Task: estimate the rev-vdW-DF2 result for a Sn_Ga center (next to 6 Ga, 1 Rh, 4 Ru and 3 Sc) in Ga4 Rh1 Ru2 Sc1 (R-3m) (1/16 substitution).
Answer: electronic DOS in a window of about ±0.4 eV centered on the Fermi energy 0.381 states/eV per atom